| compound | system | theory | remark | site-averaged energy over all O sites above the lowest-energy form found, q = +2, locally relaxed [eV] | σ_E over all O sites (q = +2, each only locally relaxed) [eV] |
|---|---|---|---|---|---|
| an O vacancy in amorphous In-Ga-Zn oxide (In:Ga:Zn = 3:1:1) | 168-atom sample no. 7 | r2SCAN | a learned potential made the glass; not checked against measurements | 1.22 | 0.68 |